First-principles data

interstitial O near the interfaces of the HfO2/SiO2/Si(110) structure, 1.1 Å into the amorphous SiO2 from interface 1, the upper (110) face of Si against SiO2, bonded to 2 Si at charge 0, bonded to 2 Si at charge -2, Fermi level at the VBM of Si, against O2 molecules by HSE06 (remark: one site in one model; its rebonding leaves an atom further out short of a bond; not checked against measurements) → defect formation energy in charge state -1 0.74 eV, defect formation energy in charge state -2 1.24 eV
monoclinic ZrO2, niobium incorporated on the zirconium sublattice next to an oxygen vacancy defect, charge +1, on the O site with 3 Zr at 2.05 to 2.16 Å, atom: Nb with 6 O at 1.90 to 2.31 Å, part of the defect by HSE06 ΔSCF on r²SCAN geometries (remark: such values missed their lab check, which had only other elements) → Nb 3d BE shift referenced to the niobium-on-zirconium defect with charge +1 -1.97 eV
interstitial O in amorphous In-Ga-Zn oxide (In:Ga:Zn = 1:3:2), at a site where it rests at charge 0 as a peroxide ion, with O bonded to Ga at 1.94 Å, Ga at 2.12 Å, and O bonded to Zn at 2.02 Å, Ga at 2.16 Å, Zn at 2.19 Å, Fermi level at the conduction band minimum, against ½O2 by DD-PBE0 (remark: a learned potential made the glass; not checked against measurements, and a related check on crystals missed; one site in one model) → formation energy in charge state 0 0.98 eV, formation energy in charge state -2 -3.42 eV
intermediate of the gas-phase ligand exchange Ti(N(CH3)2)2Cl2 + AlH3 → TiH(N(CH3)2)2Cl + AlH2Cl, singlet, with both the old and the new bonds by ωB97X-D3(BJ) → ΔS(298 K, 1 bar) relative to separated reactants -163.1 J/(mol K), d(Ti–Al) of the additional bond between the reactants 2.95 angstrom, Mayer bond order of the additional Ti–Al bond between the two reactants 0.20, Hirshfeld partial charge summed over the first reactant's atoms 0.11 e
INT2 for cleavage of the Si-Si bond of the silicon model cluster SiH(SiH3)2-SiH3 by OH⁻ in aqueous solution, 1 further explicit water, etchant at 1 mol/L, associative path; at this point: with the bond broken and a new group on the center by B3LYP-D4/C-PCM → Si–Si_LG distance (LG: leaving group) 4.076 angstrom, Si–O bond distance (new bond) 1.666 angstrom, ∠(new bond, bond to LG) 48 degrees
gaseous Cr(CO)5(N2), name: pentacarbonyl(dinitrogen)chromium by ωB97M-V//ωB97X-D3(BJ) (remark: far from the other functionals) → IP_vert 7.91 eV
amorphous In-Ga-Zn oxide (In:Ga:Zn = 1:1:4), Zn atom (bonded to 5 O; to 4 O without the defect; 3.72 Å from the defect) at interstitial H (charge +1; as a hydroxyl; nearest metals Zn at 2.4 Å, Ga at 2.4 Å, Zn at 2.6 Å, In at 2.7 Å and Ga at 2.8 Å) by HSE06 on r²SCAN geometries (remark: such values missed their lab check; a learned potential made the glass; includes a lasting rearrangement of the glass) → C_Q(⁶⁷Zn) 7.8 MHz
SiO2 on polar 4H-SiC surfaces, C atom (bonded to 4 Si at 1.83 to 2.18 Å; 3.1 Å from the defect's centre; 1.3 Å into the 4H-SiC from the interface at the Si face (0001) of 4H-SiC) at a C vacancy (charge -2; 3.8 Å into the 4H-SiC from the interface at the Si face (0001) of 4H-SiC) in a stack by r²SCAN ΔSCF on HSE06 geometries (remark: atoms' shifts narrowly missed their lab check; one small model of the interface) → C 1s CLS vs. the mean BE inside defect-free 4H-SiC -1.27 eV
Mg_Sc in ScSi(010) (Sc-terminated, top-plane site), axes c < a < b by RPBE on rescaled rev-vdW-DF2 geometries (remark: the same calculation in rev-vdW-DF2 missed its lab check on pure metals; reference state: run without spin, though it may be magnetic) → E_seg (vs. equivalent site 4.8 Å deep, negative when this site is preferred) -0.48 eV
otherwise bare AlN(10-10) surface, reaction In(CH3)2* → InCH3* + CH3* (decomposition of an adsorbed fragment; the group's CH3 moves to a surface Al atom that is three or more bonds from its site, and its In atom bonds to a surface N atom that is two bonds from its site) at two bonded surface atoms (Al-H and N-In(CH3)2), 1.23 nm² cell by HSE06-D3(BJ)//r²SCAN+rVV10 (remark: its k-points omit Γ, so the gap may be too wide; the saddle may be that of another motion) → calculated E_gap (thin slab, incl. surface states, TS) 4.00 eV
tetragonal TiSrO3 [I4/mcm], osmium incorporated on the titanium sublattice, charge +1, spin 3/2, about C1 symmetry, nucleus: Ti with 6 O at 1.87 to 2.04 Å, 3.93 Å from the atom with the most spin, mean of 3 alike by HSE06 (remark: not checked against measurements; some of the distortion may be the host's own) → CQ(⁴⁷Ti) 9.25 MHz, η_EFG 0.59
freestanding Hf0.5Zr0.5O2 membrane with (111) faces and 6 cation layers, derived from the polar oIII polymorph (Pca2_1), polar axis c, Hf and Zr in alternate planes, with 1 × (OH⁻ added on the positive face and H⁺ added on the negative face), doped with 2 Gd for Hf and 1 O vacancy per 45 Å² cell, dopants in the middle layers by LDA on r²SCAN+rVV10 geometries (remark: not checked against measurements; the doped film is only metastable) → E_sol (from bixbyite Gd2O3, releasing m-HfO2) 0.092 eV per Gd
alpha-Al2O3 [R-3c], lanthanum incorporated on the aluminum sublattice next to the oxygen self-interstitial, charge +1, spin 1/2, about C1 symmetry, nucleus: La with 11 O at 2.12 to 3.04 Å, part of the defect, 2.56 Å from the atom with the most spin by DD-PBE0 on HSE06 geometries (remark: the isotropic part lacks core polarization) → ¹³⁹La Fermi contact hyperfine coupling -23.2 MHz, b(¹³⁹La) (A∥ = a_iso + 2b) -1.22 MHz
bare Ir(111), C atom (bonded to H, C and Co, and to Ir of the surface) of intact adsorbed dicobalt hexacarbonyl tert-butylacetylene, coverage 0.63 per nm² by RPBE ΔSCF on r²SCAN+rVV10 geometries (remark: its lab check passed, but had no case like this; partly dissociated, with a bond stretched by over 18%; at best metastable, as a reacted form is lower) → C 1s core-level binding energy relative to EF (calibrated against one experimental peak) 283.49 eV
Hf(MeCp)2 adsorbed on Hf/N-terminated HfN(100) by rev-vdW-DF2 → Bader net charge Q_ads -0.18 e, ΔWF on adsorption, 1.54 nm² per adsorbate -0.13 eV, ω_max of the adsorbate (harmonic) 3153 cm-1
amorphous phase of In-Ga-Zn-O with 5:1:6 cation stoichiometry, Ga atom (bonded to 4 O at 1.82 to 1.87 Å), defect-free, quenched sample 7 by HSE06 on r²SCAN geometries (remark: such values missed their lab check; a learned potential made the glass) → C_Q (e²qQ/h) of ⁷¹Ga -6.6 MHz